DFT results

Compound	Space group	Functional	Heat of formation [eV per atom]
InGa6N4Sb3	Cm	r2SCAN	-0.05